Calculated properties

Pt₃SSe₃Te₂ (Cm), V_Pt⁰ center (next to 5 Se and 1 Te), 27-atom supercell by r2SCAN+D3(BJ) (remark: doubtful: the average over energy may be far from the value at the Fermi level itself, and can even change the other way) => density of states within about 0.4 eV of the Fermi level 0.237 states/eV per atom
MoNb₃S₇Se (R3m) by LDA => density of states within about 0.4 eV of the Fermi level 0.563 states/eV per atom
PbO2 (Pnma), W substituting for Pb, 1 in 8 by GGA-PBEsol => density of states within about 0.4 eV of the Fermi level 0.141 states/eV per atom
CuAu₂Ti (P4/mmm), Hg_Au center, 1 out of 16 by GGA-PBEsol => density of states within about 0.4 eV of the Fermi level 0.702 states/eV per atom, spin polarisation near the Fermi level 2.27 %, net spin moment of the cell 4.508 μB, largest spin moment on one atom 0.481 μB
In₄AgCuAu (P1) by r²SCAN => density of states within about 0.4 eV of the Fermi level 0.360 states/eV per atom, energy of mixing from AuAg2In4 and AuCu2In4 in the C2/m structure 15.66 meV/atom
ZnRh₃La₂Ge₄ (P4̄m2), Zn_Rh⁰ center (4-fold site), 30-atom supercell by r²SCAN => density of states within about 0.4 eV of the Fermi level 0.499 states/eV per atom
BaPd2SnSb (P-1), Ca substituting for Ba, 1 in 6 by HSE => density of states within about 0.4 eV of the Fermi level 0.406 states/eV per atom
Y4ZrN5 (I4/m) by r2SCAN+SOC => density of states within about 0.4 eV of the Fermi level 0.144 states/eV per atom